Calculated properties

crystal	space group	method	E_form [eV/atom]
Ga5Rh3GeO14	R3	DFT-r2SCAN	-1.60